Simulation summary

wurtzite ZnS doped with 4.17% Mg on the cation sites, zero pressure, one Zn46Mg2S48 SQS by r2SCAN meta-GGA (remark: not checked against measurements) → lattice parameter a 3.816 Å, c-axis length 6.259 Å
rock salt Zn0.67Mg0.33O with In on 12.5% of the cation sites and compensating vacancies on 6.25% of the cation sites, stress-free, one quasi-random Zn23Mg16In6O48 cell by DFT-LDA (remark: not checked against measurements) → lattice parameter a 4.253 Å
rs-GaN with 16.7 cation% Ca and 16.7 cation% Sn, zero pressure, one Ga32Ca8Sn8N48 SQS by r2SCAN+rVV10 (remark: not checked against measurements) → lattice parameter a 4.502 Å
layered hexagonal (held flat) AlN with Sr on 12.5% of the cation sites and Si on 12.5% of the cation sites, stress-free, one quasi-random Al36Sr6Si6N48 cell by DFT-LDA (remark: not checked against measurements) → lattice parameter a 3.376 Å, c-axis length 4.254 Å
h-BN-like ZnO with 8.33% Be substitution on the cation sublattice, layers constrained to be planar, film constrained in plane to the (0001) net of the wurtzite phase, equibiaxial strain +2%, alloy modeled by one Zn44Be4O48 SQS by r2SCAN+rVV10 (remark: not checked against measurements) → lattice parameter a 3.242 Å, c-axis length 4.732 Å
rs-AlN with 2.08 cation% Li and 4.17 cation% Ti, zero pressure, one Al45Ti2LiN48 SQS by r2SCAN meta-GGA (remark: not checked against measurements) → lattice parameter a 4.053 Å
layered hexagonal GaN alloyed with Ca and Ge (12.5% and 12.5% of the cation sublattice, respectively), flat layers imposed, zero pressure, one Ga36Ca6Ge6N48 SQS by r2SCAN+rVV10 (remark: not checked against measurements) → lattice parameter a 3.398 Å, c-axis length 4.629 Å
perovskite (KTaO3)_8 containing 4 substitutional Na at K positions, one quasi-random cell, stress-free, space group Pmmm, pseudocubic axes a ≤ b ≤ c by DFT-LDA (remark: not checked against measurements; functionals give different space groups) → lattice parameter a 3.918 Å, length of lattice vector b 3.921 Å, cell length c 3.926 Å, volume per f.u. 60.31 Å^3, average bond angle at the anions bridging octahedra 167.5 deg
Pca2₁ Hf0.5Zr0.5O2 with Sr on 6.25% and W on 6.25% of the cation sites, zero pressure, one Hf14Zr14Sr2W2O64 SQS by r2SCAN+rVV10 (remark: not checked against measurements) → lattice parameter a 5.266 Å, unit-cell dimension along the b axis 5.071 Å, c-axis length 5.094 Å
Ruddlesden-Popper Sr4Ti3O10 supercell (2 f.u.) containing 1 La and 1 Na on the Sr sublattice, lowest-energy arrangement found, stress-free, space group P1, axes of the ideal Ruddlesden-Popper cell with a ≤ b by DFT-LDA (remark: not checked against measurements; the Ruddlesden-Popper cell can't hold tilts that may lower it) → lattice parameter a 3.833 Å, length of lattice vector b 3.833 Å, cell length c 27.807 Å, volume per f.u. 204.28 Å^3, average bond angle at the anions bridging octahedra 169.1 deg, maximum lattice angle deviation from 90° 0.1 deg
SrHfO3 (perovskite, 8 f.u.) with In-for-Hf substitution (×2) and O vacancy (×1), lowest-energy configuration found, zero stress, space group Pm, pseudocubic axes with a ≤ b ≤ c by DFT-LDA (remark: not checked against measurements) → lattice parameter a 4.037 Å, length of lattice vector b 4.043 Å, cell length c 4.051 Å, volume per f.u. 66.11 Å^3, average bond angle at the anions bridging octahedra 154.6 deg, maximum lattice angle deviation from 90° 0.5 deg
perovskite SrTiO3 with 3 Sr replaced by Nd and 3 Ti by Al in a supercell of 8 formula units, single SQS, zero stress, space group P1, pseudocubic axes with a ≤ b ≤ c by r2SCAN+rVV10 (remark: not checked against measurements) → lattice parameter a 3.824 Å, length of lattice vector b 3.828 Å, cell length c 3.863 Å, volume per f.u. 56.54 Å^3, average bond angle at the anions bridging octahedra 167.7 deg, maximum lattice angle deviation from 90° 0.2 deg
rock salt AlN with Ga on 12.5% of the cation sites and Y on 12.5% of the cation sites, stress-free, one quasi-random Al36Ga6Y6N48 cell by r2SCAN meta-GGA (remark: not checked against measurements) → lattice parameter a 4.207 Å
polar orthorhombic HfO2 (No. 29) with La on 6.25% of cation sites, filling adjacent cation planes perpendicular to the b axis one after another, and compensating vacancies on 1.56% of O sites, fully relaxed Hf30La2O63 supercell by r2SCAN meta-GGA (remark: not checked against measurements) → lattice parameter a 5.282 Å, unit-cell dimension along the b axis 5.060 Å, c-axis length 5.102 Å
rutile TiO2 with 2 La for Ti and 1 W for Ti in 16 formula units, lowest arrangement found, stress-free, space group P1, the ideal rutile cell's axes a ≤ b by DFT-LDA (remark: not checked against measurements; the rutile cell is partly reconstructed; the rutile cell can't hold a distortion that may lower it) → lattice parameter a 4.707 Å, length of lattice vector b 4.709 Å, cell length c 3.079 Å, volume per f.u. 33.91 Å^3, maximum lattice angle deviation from 90° 4.8 deg
rock salt Al0.75Sc0.25N with P on 2.08% of the anion sites, stress-free, one quasi-random Al36Sc12PN47 cell by DFT (PBEsol) (remark: not checked against measurements) → lattice parameter a 4.196 Å
layered hexagonal AlN alloyed with Zn and Sn (12.5% and 12.5% of the cation sublattice, respectively), flat layers imposed, zero pressure, one Al36Zn6Sn6N48 SQS by r2SCAN+rVV10 (remark: not checked against measurements) → lattice parameter a 3.346 Å, c-axis length 4.350 Å
perovskite-type CaTiO3 incorporating 1 Sc on the Ti sublattice and 1 H in the interstices per 8 formula units, most stable configuration found, fully relaxed, P1 symmetry, pseudocubic a ≤ b ≤ c by r2SCAN+rVV10 (remark: not checked against measurements) → lattice parameter a 3.811 Å, length of lattice vector b 3.837 Å, cell length c 3.872 Å, volume per f.u. 56.60 Å^3, average bond angle at the anions bridging octahedra 152.1 deg, maximum lattice angle deviation from 90° 1.3 deg
rs-AlN with 16.7 cation% Be and 16.7 cation% Sn, zero pressure, one Al32Be8Sn8N48 SQS by r2SCAN meta-GGA (remark: not checked against measurements) → lattice parameter a 4.150 Å
h-BN-like ZnO with 16.7% Mn substitution on the cation sublattice, layers constrained to be planar, zero pressure, one Zn40Mn8O48 SQS by DFT (PBEsol) (remark: not checked against measurements) → lattice parameter a 3.438 Å, c-axis length 4.480 Å